Computed values

Compound, System, Method, Remark, Etch product desorption energy [eV]
defective α-AlF₃(011̄2) surface with one AlF₃ added as an ad-unit, "reaction Al(tfac)* + 2 F* → AlF2(tfac)(g) (tfac = trifluoroacetylacetonate) at the added Al atom (originally bonded to 5 F), A = 1.92 nm² per surface cell", rev-vdW-DF2//r2SCAN+rVV10, not checked against measurements; a state may be metastable, 2.41